Q: What does HSE06-D3(BJ)//r2SCAN+rVV10 give for the reaction C8H18O3P* + H* → OctPO3H2 at a full inhibitor layer of octylphosphonic acid (bound by OctPO3H2 + OH* → PC8H18O3* + H2O; 0.7 per nm²) on methylated a-SiO₂ (SiOCH model) with 2.8 Si-CH₃ and 1.4 OH per nm² (1.45 nm² cell) (remark: r2SCAN+rVV10 missed its lab check on layers' densities and losses; crowded by its periodic images; one patch of a glass that a learned potential made; the products lie above the transition state; the saddle may be that of another motion; the slab may have a lower form)?
A: The activation energy is 0.91 eV.

Task: estimate the HSE06-D3(BJ)//r2SCAN+rVV10 result for the etch step Cl2(g) → Cl (on its neighbour Si) + Cl (on the site's own Si), with the surface's Si-Si (the named bond) parted (the first reaction of Cl2 near the Si-Si dimer bond of (*Si)2(*SiH)SiH) on Si(100)-(2×1), with one H on each dimer atom (1.18 nm² cell) (remark: r2SCAN+rVV10 missed its lab check on barriers; another bond may react more easily).
Answer: activation barrier relative to the adsorbed state 0.50 eV, transition state energy with respect to the separated reactants 0.27 eV, activation energy of the reverse reaction 3.76 eV and overall barrier (largest rise from any state to a later one) 0.50 eV